## MgPdAuZn, film, in (110) orientation,, about 13 Å thick, with platinum in place of the outermost gold
GGA-PBEsol results
DOS within ~0.2 eV of E$_{F}$: 0.368 states/eV per atom

## Ru$_{4}$Ni$_{3}$, film, in (100) orientation,, ~8 Å thick ({221} of the parent cubic lattice), outermost Ru replaced by Fe
r²SCAN results
DOS within ~0.2 eV of E$_{F}$: 1.072 states/eV per atom
spin polarization P close to the Fermi level: -2.28 %
max. atomic spin moment m$_{s}$: 3.206 μB

## Ir4Co5 [I4/mmm]
r²SCAN+rVV10 results
DOS within ~0.2 eV of E$_{F}$: 1.089 states/eV per atom
spin polarization P close to the Fermi level: -27.14 %
max. atomic spin moment m$_{s}$: 1.911 μB

## UCuO4 [P21/c], (010) surface, 9.9 Å film
LDA results
DOS within ~0.2 eV of E$_{F}$: 0.606 states/eV per atom

## CoPtNi$_{2}$ [I-4m2]
rev-vdW-DF2 results
DOS within ~0.2 eV of E$_{F}$: 1.289 states/eV per atom
average band velocity magnitude at E$_{F}$: 2.574 10⁵ m/s
spin polarization P close to the Fermi level: -64.96 %
max. atomic spin moment m$_{s}$: 1.756 μB

## Ta3Te2 [I4/mmm], sheet, 2 layers
r²SCAN+D3(BJ) results
DOS within ~0.2 eV of E$_{F}$: 0.453 states/eV per atom

## LaTiIr$_{2}$Ga(100) [I-4m2], slab thickness = 4.1 Å
r²SCAN results
DOS within ~0.2 eV of E$_{F}$: 0.916 states/eV per atom

## Mg$_{2}$Tl(10-10) [P-62m], slab thickness = 14.1 Å
LDA results
remark: doubtful
DOS within ~0.2 eV of E$_{F}$: 0.349 states/eV per atom

## PdAgF$_{4}$, film, in (100) orientation,, approximately 11 Å in thickness, {110}-oriented in the parent tetragonal frame, bromine in place of the outermost fluorine
HSE results
DOS within ~0.2 eV of E$_{F}$: 0.317 states/eV per atom

## TiCo$_{2}$Al$_{2}$ [R3m]
GGA-PBEsol results
DOS within ~0.2 eV of E$_{F}$: 0.942 states/eV per atom
spin polarization P close to the Fermi level: -21.49 %
arithmetic mean of the Voigt and Reuss shear moduli: 37.94 GPa
isotropic Young's modulus in the Voigt–Reuss–Hill (VRH) scheme: 104.5 GPa
second-order elastic constant C$_{11}$: 217.4 GPa
second-order elastic constant C$_{12}$: 76.55 GPa

## Ti$_{2}$WNi(110) [P4/mmm], slab thickness = 10.9 Å
r²SCAN results
DOS within ~0.2 eV of E$_{F}$: 1.096 states/eV per atom

## Ru6Al5P [Immm], (001) surface, 18.8 Å film
HSE results
DOS within ~0.2 eV of E$_{F}$: 0.438 states/eV per atom

## MnFeCoNi(100) [I-4m2], slab thickness = 3.5 Å
GGA-PBEsol results
DOS within ~0.2 eV of E$_{F}$: 1.252 states/eV per atom
spin polarization P close to the Fermi level: -58.43 %
max. atomic spin moment m$_{s}$: 3.828 μB

## Ce$_{4}$N$_{2}$Se$_{3}$(110) [C2/c], slab thickness = 7.8 Å
GGA-PBEsol results
DOS within ~0.2 eV of E$_{F}$: 2.994 states/eV per atom
spin polarization P close to the Fermi level: 87.43 %
max. atomic spin moment m$_{s}$: 0.759 μB

## AuAg$_{6}$Zn$_{2}$ [C2/m]
r²SCAN+SOC results
remark: doubtful
DOS within ~0.2 eV of E$_{F}$: 0.232 states/eV per atom

## NbW$_{2}$(10-10) [P-3m1], slab thickness = 11.7 Å
rev-vdW-DF2 results
DOS within ~0.2 eV of E$_{F}$: 0.655 states/eV per atom

## CoPtSe4 [P2/m]
r²SCAN+rVV10 results
DOS within ~0.2 eV of E$_{F}$: 0.285 states/eV per atom

## Sr$_{2}$Pt$_{2}$Al$_{3}$(100) [C2/m], slab thickness = 9.7 Å
r²SCAN results
DOS within ~0.2 eV of E$_{F}$: 0.499 states/eV per atom

## L10 TaIr
GGA-PBEsol results
DOS within ~0.2 eV of E$_{F}$: 0.720 states/eV per atom
average band velocity magnitude at E$_{F}$: 6.494 10⁵ m/s
arithmetic mean of the Voigt and Reuss shear moduli: 121.3 GPa
isotropic Young's modulus in the Voigt–Reuss–Hill (VRH) scheme: 320.5 GPa
second-order elastic constant C$_{11}$: 491.0 GPa
second-order elastic constant C$_{12}$: 167.1 GPa

## Sc$_{3}$Pd$_{2}$(100) [P4/mbm], slab thickness = 10.9 Å
GGA-PBEsol results
DOS within ~0.2 eV of E$_{F}$: 1.150 states/eV per atom

## TiRh$_{2}$Al$_{3}$, film, in (110) orientation,, approximately 8 Å thick, indexed in the ordered unit cell, with Ru on the outermost Al sites
GGA-PBEsol results
DOS within ~0.2 eV of E$_{F}$: 1.024 states/eV per atom
spin polarization P close to the Fermi level: -4.77 %

## Ag$_{9}$Cu(110) [Pmmm], slab thickness = 9.3 Å
LDA results
remark: doubtful
DOS within ~0.2 eV of E$_{F}$: 0.404 states/eV per atom

## Ba$_{3}$In$_{2}$Ge$_{2}$(100) [Immm], slab thickness = 11.2 Å
HSE results
DOS within ~0.2 eV of E$_{F}$: 0.858 states/eV per atom

## Sc4Pt2Ag [R-3m]
TM results
DOS within ~0.2 eV of E$_{F}$: 0.791 states/eV per atom